DFT results

We ran HISS on V_O defect in the interface region of a-Hf0.5Zr0.5O2 on a-SiO2 (layer: amorphous Hf0.5Zr0.5O2, distance from interface 1: 0.3 Å, bonded atoms: 1 Si + 1 Zr) (remark: one site in one model; a lower structure may be missing; the same calculation in HSE06 missed its lab check) and found that its (+2/0) charge transition level above the VBM of amorphous Hf0.5Zr0.5O2 is 3.82 eV.